Formula & Space group & Case & Method & Remark & Result \\
\hline
HgCdTe₂(11-20) slab & P3m1 & d_slab = 6.9 Å & r2SCAN & - & specific surface energy 0.2 J/m² \\
AlZr₂(1 0 1) slab & I4/mcm & d_slab = 16.9 Å & PBE & - & mean nearest-neighbour distance 2.827 Å; film thickness (nucleus to nucleus) 15.21 Å; minimum nearest-neighbour distance 2.675 Å \\
Al₂NP & P3m1 & - & PBE & - & E_form -0.7 eV atom⁻¹ \\
BiSb3Te6 & - & As substituting for Te (site 1 of 6) in a sheet, 1 in 12 & PBE & doubtful & total magnetization of the cell 0.179 μ_B; maximum atom-resolved spin moment 0.009 μ_B \\
AlInAsSb & R3m & Sb(Al)⁰, 28 atoms per supercell, pure elements as reference & PET-MAD-S 1.6 (machine-learned potential) & - & defect formation energy 0.5 eV \\
Pb5Se4Te & C2/m & - & PET-OMat-S (machine-learned potential) & - & E_form -0.5 eV atom⁻¹ \\
Ga₂Sc₂Li(1 0 0) slab & P4/mbm & d_slab = 13.7 Å & rev-vdW-DF2 & doubtful: it includes the strain energy of another functional's geometry & specific surface energy 1.5 J/m² \\
WTa₂CN₂(0 1 0) slab & Amm2 & d_slab = 4.4 Å & PBEsol & - & E_vac − E_F 4.1 eV \\
VLuS₄ & I4₁/amd & Mo(V), site fraction 1/6 & AM05 & doubtful & total magnetization of the cell 0.448 μ_B; maximum atom-resolved spin moment 0.143 μ_B \\
ZnCd₄Te₅(1 0 0) slab & Imm2 & d_slab = 6.9 Å & PBE & - & ionization potential 5.3 eV \\
InAlO₃(11-20) slab & R3c & d_slab = 7.7 Å & WC & - & ionization potential 6.6 eV \\
lead (Pb) & - & film with its surfaces parallel to the (0001) planes, ca. 12 Å thick, outermost lead exchanged for indium & PBEsol & doubtful & electronic density of states near the Fermi level (within about 0.2 eV) 0.689 states/eV per atom \\